- monoclinic hafnia (P21/c, #14), Ti–Mg defect pair (Ti_Hf–Mg_Hf): HSE06 hybrid DFT metastable transition level above valence band (0/-1) 1.75 eV, metastable transition level below conduction band (0/-1) 3.94 eV, metastable transition level above valence band (-1/-2) 1.01 eV, metastable transition level below conduction band (-1/-2) 4.68 eV
- ordered Hf0.5Zr0.5O2 (Pc, #7), Al–Al defect pair (Al_Zr–Al_Hf), ordered alloy phase: r2SCAN meta-GGA (remark: the host may rearrange around Al_Hf–Al_Zr(0)) metastable transition level above valence band (0/-1) 0.91 eV